VASP (PBE) gives Hg incorporated into GaN a defect level (VBM = 0) of 0.5736 eV, a barrier to non-radiative hole capture of 0.457 eV, a T_peak (DLTS) of 320 K and an emitted photon energy hν of 2.61 eV. DD-r2SCANH with spin-orbit coupling predicts that cesium tetrachlorogallate (#62) has a theoretical band gap of 8.4 eV. r2SCAN+U, at the ground state's structure predicts that CsBa2Br5 (#14) has an estimated depth of the Eu²⁺ 5d level below the conduction band minimum of 0.91 eV. r²SCAN gives LuZrF7 (#18) a magnetic moment of 0.0 μ_B/atom. VASP (PBEsol with hybrid band edges) gives 4H-SiC, doped with 10^18.4 cm⁻³ Al, grown at 1500 °C with anion share 1 (remark: in holes, at the solubility limit) a log10 of the doping limit per cubic centimeter of 16.83. r²SCAN predicts that ZrTi2Al (#63) has a density of 4.88 g cm⁻³, a signed distance to the hull of all other phases (positive above) of 23 meV atom⁻¹, an E_coh per atom of 4.94 eV per atom and a D(EF) of 0.44 per eV per atom. HSE06 predicts that AgTe3I (#53) has a theoretical direct band gap of 1.56 eV. r²SCAN predicts that copper aluminum telluride (#115) has a magnetic moment of 0.0 μ_B/atom.